First-principles data

(0001)-oriented Ti4Co3 surface (P6_3/m), 10.5-Å-thick slab | MS-B86bl | electronic density of states near the Fermi level (within about 0.2 eV) 0.943 states/eV per atom
(110)-oriented TiPtAu surface (P4/nmm), 9.5-Å-thick slab | r2SCAN+rVV10 (remark: doubtful) | electronic density of states near the Fermi level (within about 0.2 eV) 0.562 states/eV per atom
(111)-oriented Pd6Ag2B surface (Fm-3m), 13.9-Å-thick slab | PBEsol | electronic density of states near the Fermi level (within about 0.2 eV) 0.541 states/eV per atom
TiCoNiCu (P4mm), (110) surface, 4.2 Å film | LDA (remark: doubtful: the average over energy may be far from the value at the Fermi level itself, and can even change the other way) | electronic density of states near the Fermi level (within about 0.2 eV) 0.971 states/eV per atom
(110)-oriented CoPt2Ni4 surface (C2/m), 10.0-Å-thick slab | HSE06 | electronic density of states near the Fermi level (within about 0.2 eV) 0.206 states/eV per atom | spin polarization near the Fermi level -7.42 % | highest spin magnetic moment among all atomic sites 2.374 μB
(11-20)-oriented Mo4InGeC2 surface (P-6m2), 7.8-Å-thick slab | LDA | electronic density of states near the Fermi level (within about 0.2 eV) 0.663 states/eV per atom
CaMg5Sn6, (010) film, about 14 Å thick ({110} on the underlying tetragonal axes), with Ag for the outermost Mg | TM (remark: doubtful) | electronic density of states near the Fermi level (within about 0.2 eV) 0.408 states/eV per atom
WMo2Ge6 (Fmmm) | r2SCAN | electronic density of states near the Fermi level (within about 0.2 eV) 0.165 states/eV per atom
Pd4Ag5 (I4/mmm), (001) surface, 6.0 Å film | HSE06 (remark: doubtful) | electronic density of states near the Fermi level (within about 0.2 eV) 0.257 states/eV per atom
BaPt4In6 (I-42m), (100) surface, 10.6 Å film | HISS | electronic density of states near the Fermi level (within about 0.2 eV) 0.429 states/eV per atom
(100)-oriented Mg7Sn surface (I4/mmm), 6.7-Å-thick slab | r2SCAN | electronic density of states near the Fermi level (within about 0.2 eV) 0.472 states/eV per atom
(110)-oriented Mg4Ag5Sn surface (P4/mmm), 9.6-Å-thick slab | HSE06 | electronic density of states near the Fermi level (within about 0.2 eV) 0.272 states/eV per atom
Ta (P63/mmc), (0001) surface, 13.7 Å film | r2SCAN | electronic density of states near the Fermi level (within about 0.2 eV) 0.926 states/eV per atom
(311)-oriented L12 MnPt3 surface (Pm-3m), 5.8-Å-thick slab | PBEsol | electronic density of states near the Fermi level (within about 0.2 eV) 1.065 states/eV per atom | spin polarization near the Fermi level 15.27 % | highest spin magnetic moment among all atomic sites 3.996 μB
TiNb3C2P2 (P3m1) | HSE06 | electronic density of states near the Fermi level (within about 0.2 eV) 0.236 states/eV per atom
Pd5AuIn6 (P2/m), (001) surface, 7.0 Å film | HSEsol (remark: doubtful) | electronic density of states near the Fermi level (within about 0.2 eV) 0.409 states/eV per atom